Computed values

MoSi2 in I4/mmm, cleavage through a sheet of B on Si sites in the (001) plane, C11b structure, 2.44 B per nm² or 1 per 4 primitive cells of the plane, neutral cell, cut between atomic planes 1.33 Å apart, with Si outermost on both sides
functional: PBEsol on rescaled r2SCAN geometries
remark: not checked against measurements; may be of another magnetic state
relaxed ΔW_sep per B atom (bulk-to-surface E_seg, negative if embrittling): -1.02 eV
change in relaxed work of separation ΔW_sep/W_sep,0 relative to the pure crystal: -7.6 %
relaxed cleavage energy (sum over both faces): 4.87 J m-2

dissociation of adsorbed AlH2(CH3O) into AlH(CH3O)* and H* on Al-terminated ZrAl3(110) (D0₂₃ structure)
functional: optB88-vdW//rev-vdW-DF2
remark: this method puts whole depositions too far uphill
energy of reaction with all species adsorbed separately: 0.15 eV

W deposition via WCl5(g) + 5/6 B2H6(g) → W(s) + 5/3 BCl3(g) + 5/2 H2(g)
functional: r2SCAN+rVV10//rev-vdW-DF2
remark: this method missed its lab check, putting depositions too far uphill
reaction energy from total electronic energies: -1.46 eV
ΔG_rxn (200 °C, each gas at 1 bar): -2.99 eV
ΔG_rxn (300 °C, each gas at 1 bar): -3.24 eV
ΔG_rxn (400 °C, each gas at 1 bar): -3.50 eV

a bilayer of PtSSe (S-Pt-Se from the bottom) on SnS2 in AbC BaC stacking, sites lettered from the bottom, anions in capitals, strained to a common lattice
functional: r2SCAN+rVV10
remark: not checked against measurements
valence band maximum with respect to the top-side vacuum level, at 0.31 of the Γ→K distance: -5.718 eV
fraction of the VBM state localized on layer 1 from the bottom: 12 %
fraction of the VBM state localized on layer 2 from the bottom: 88 %
E_CBM(M) − E_vac (top side): -4.635 eV
layer-projected weight of the conduction band minimum (CBM) on layer 1 from the bottom: 97 %
layer-projected weight of the conduction band minimum (CBM) on layer 2 from the bottom: 3 %

one silver atom incorporated on the titanium sublattice of TiSi at 0.4 Å below the Si/Ti-terminated (210) face, cell axes ordered b < c < a
functional: rev-vdW-DF2
Ag height above the topmost atoms of the clean surface: -0.29 angstrom
off-centre displacement of the silver atom: 0.17 angstrom
nearest-neighbor Ag–Si distance: 2.51 angstrom
AIM atomic charge q_Ag: -0.27 e
max. host atom displacement: 0.08 angstrom

single Co adatom on Si(111):CH3 with every top Si atom bearing one CH3, unreacted with the surface
functional: HSE06+D3(BJ)//r2SCAN+rVV10
remark: the same calculation in r2SCAN+rVV10 missed its lab check; may include a change of the surface itself; an atom lies within the surface
adsorption energy relative to the isolated gas-phase atom (positive = exothermic): 2.28 eV

fluorinated m-ZrO2(-111) (18.0 F/nm²), recoil ejection of F from the surface, kick 25° from the outward normal at a random open azimuth to the outermost F, which has 1 F-Zr bond to the surface, 1.33 nm² cell at 0 K
functional: HSE06 on r2SCAN geometries
remark: not checked against measurements
rigid dissociation energy for loss of neutral F (no atoms relaxed): 6.37 eV

single Sb adatom at an A step (with a square microfacet) of Au(111)
functional: transition-state theory on r2SCAN+rVV10
remark: this method missed its lab check on barriers
terrace diffusion hop rate per path at 25 °C: 3.7e+09 s⁻¹
terrace diffusion hop rate per path at 100 °C: 1.4e+10 s⁻¹
terrace diffusion hop rate per path at 250 °C: 6.1e+10 s⁻¹

one adsorbed gold atom at a step with a triangular microfacet (B type) on the (0001) surface of titanium
functional: transition-state theory on PBEsol
remark: the same calculation in r2SCAN+rVV10 missed its lab check on barriers
single-path rate of adatom descent at the step via the hopping mechanism at 25 °C: 0.031 s⁻¹
single-path rate of adatom descent at the step via the hopping mechanism at 100 °C: 18 s⁻¹
single-path rate of adatom descent at the step via the hopping mechanism at 250 °C: 24000 s⁻¹
single-path rate of adatom descent at the step via the hopping mechanism at 400 °C: 1.3e+06 s⁻¹

Ta2AlC in P63/mmc, interstitial Cl, most stable site, Cl next to 2 Ta and 3 Al, Cl taken from HCl with release of H2
functional: RPBE on rescaled r2SCAN geometries
remark: not checked against measurements
dissolution energy neglecting zero-point vibrations: 3.44 eV
heat of solution with the ZPE correction calculated in r2SCAN: 3.45 eV

zinc-blende GeSi in F-43m, substitutional Cd on the Si site, an ordered alloy, charge -1, spin 1/2, about Cs symmetry, nucleus: Ge with 4 Si at 2.40 to 2.41 Å, 3.79 Å from the atom with the most spin, mean of 2 alike
functional: PBEsol on HSE06 geometries
remark: sensitive to the k-mesh; the isotropic part lacks core polarization
isotropic ⁷³Ge hyperfine constant: -6.00 MHz
⁷³Ge axial hyperfine parameter b (defined by A∥ = a + 2b): -1.78 MHz

amorphous-phase Na2Si2O5, one H2O molecule, at one cell's bottleneck, in a ring of 4 Na, 2 Si and 6 O atoms, centred 1.45 Å from the nearest atom of the undisturbed glass, closest contact H to O 1.53 Å
functional: transition-state theory on r2SCAN+rVV10
remark: not checked against measurements; a learned potential made the glass; bonds of the glass change; for the intact gas, which may also react with the glass; a lower path may be missing; uncertain by an order of magnitude or more; a real film may be far more permeable
log10 of that cell's dilute-gas permeability in mol/(m s Pa) at 200 °C: -13.2
log10 of that cell's dilute-gas permeability in mol/(m s Pa) at 400 °C: -14.0

a-SiO2 (4.1 OH/nm²), band of the bend of OH bonded to Si (mixed with the motion of the slab's own bonds; Si-O stretch of OH bonded to Si; the 2nd highest in wavenumber of 3 such; one mode per cell) at the reacting site before the step O-H* + SiMe3(NMe2) → O-SiMe2(NMe2)* + CH4, A_cell = 1.5 nm²
functional: rev-vdW-DF2
remark: such values missed their lab check in r2SCAN+rVV10; one small patch, and a learned potential made the glass; less sure, as it couples to atoms that were held
harmonic frequency ω: 851 cm-1

rutile GeO2 in P42/mnm, substitutional Cr on the Ge site, charge +1, spin 1/2, about D2h symmetry, nucleus: O with 3 Ge at 1.87 to 1.92 Å, 3.34 Å from the atom with the most spin, mean of 4 alike
functional: PBEsol on HSE06 geometries
¹⁷O hyperfine coupling (Axx + Ayy + Azz)/3: -0.90 MHz
electron–nuclear dipolar coupling constant T for ¹⁷O (A∥ = A_iso + 2T): -0.23 MHz
electric quadrupole interaction constant eQV_zz/h of O-17: 7.75 MHz
spin density integrated over the atom's Voronoi cell: -0.001 electrons

non-crystalline Ga-Zn oxide of metal composition Ga:Zn = 1:5, O atom (bonded to 1 Ga and 2 Zn; 3.20 Å from the defect) at an O vacancy with one H 2.1 Å away (charge -1; as H on metal; the missing O was bonded to 1 Ga and 2 Zn; the metals nearest to the vacant site are Ga at 1.4 Å, Zn at 1.7 Å, Zn at 1.7 Å, Zn at 2.9 Å and Ga at 3.2 Å)
functional: LAK on r2SCAN geometries
remark: such values missed their lab check; a learned potential made the glass; metals trap two of the electrons, and in HSE06 such forms are almost never as stable as charge +1
oxygen-17 quadrupolar coupling C_Q: 4.80 MHz

ScF3(100) at its fivefold site, ligand transfer F* + Al(C2H5)3 → C2H5* + AlF(C2H5)2, which hands C2H5 to a top Sc atom (originally bonded to 5 F), 1.62 nm² cell
functional: RPBE//r2SCAN+rVV10
remark: not checked against measurements; the product has a lower form
E_rxn, isolated reactants to isolated products: 1.42 eV
E_des of the gaseous product: 0.56 eV

single F adatom on bare CoSi2(111), ending in a Si-Co-Si trilayer
functional: rev-vdW-DF2
remark: the same calculation in r2SCAN+rVV10 missed its lab check on barriers
adatom migration barrier for hopping in the most favourable direction: 1.106 eV

gaseous IrCp(NMe3), name: (cyclopentadienyl)(trimethylamine)iridium
functional: binary-encounter-Bethe (BEB) theory on Hartree-Fock orbitals with an ωB97M-V threshold
remark: not checked against measurements
electron-impact ionization rate constant (Maxwellian EEDF, Te = 2 eV): 2.9e-15 m³/s

otherwise clean Ge(001)-2×1, reaction I* + H* → HI(g) (recombinative desorption) at the two atoms of one dimer (Ge-I and Ge-H), 2.56 nm² cell
functional: RPBE//r2SCAN+rVV10
remark: not checked against measurements
reaction energy ΔEr to the isolated products: 1.51 eV

GaP in F-43m, recoiling P atom, bonded to 4 Ga, 144-atom cell at 0 K, kicked along [1 0.08 0.09], 55° from pointing at a bonded neighbour, on a line that passes 1.4 Å from the Ga atom 4.3 Å ahead, one trajectory after a recoil of 15.7 eV
functional: r2SCAN molecular dynamics
ΔE_pot at 435.12 fs (relative to the pristine crystal): 10.89 eV
ΔE_pot at 654.26 fs (relative to the pristine crystal): 10.24 eV

scission by HF(aq) with HCl(aq) of the Si–N bond in the Si(OH)2F-NHSiH3 cluster model of SiN_x, reactants plus 3 explicit H2O, preformed etchant complex conc. 1 M, associative mechanism
functional: LC-ωPBE-D3(BJ)/SMD//B3LYP-D4
remark: this method missed its lab check; ωB97M-V's Si-N barriers are far below those from measured etch rates
ΔG‡ at 25 °C (maximum rise in G from the reactants or any prior minimum): 34.1 kJ/mol
common logarithm of the transition-state theory (TST) rate per bond per second with 1 molar pre-associated etchant at 25 °C: 6.8

aqueous conversion of [Ti(C2O4)2(OH)(H2O)]⁻ (octahedral, singlet, ligand bound by 4 carboxyl O) to [Ti(C2O4)2(OH)(H2O)2]⁻ (pentagonal bipyramidal, singlet, ligand bound by 4 carboxyl O), balanced by liquid water; ligand, in any protonation state: oxalate
functional: ωB97M-V/SMD//B3LYP-D4 with 12 explicit outer waters and a learned potential's vibrations
remark: not checked against measurements; unsure by about 10 kJ/mol
change in standard Gibbs free energy at 25 °C: 10.0 kJ/mol

reaction Hf(N(CH3)2)4(g) + SiH4(g) → HfSi(s) + 4 CH3NCH2(g) + 4 H2(g)
functional: optB88-vdW//rev-vdW-DF2
remark: this method missed its lab check, putting depositions too far uphill
reaction energy from total electronic energies: 5.18 eV
ΔG_rxn (200 °C, each gas at 1 bar): 0.67 eV
ΔG_rxn (300 °C, each gas at 1 bar): -0.12 eV
ΔG_rxn (400 °C, each gas at 1 bar): -0.91 eV

hydroxylated β-Ga2O3(010) surface with 5.8 terminal and 5.8 bridging OH groups per nm², band of the Ga-O stretch of OH bonded to Ga (mixed with the antisymmetric Ga-O stretch of OH bonded to two Ga; the 3rd highest in wavenumber of 3 such; 2 modes per cell), A_cell = 1.4 nm²
functional: PBEsol
remark: not checked against measurements
out-of-plane IR intensity per cell: 6.2 km/mol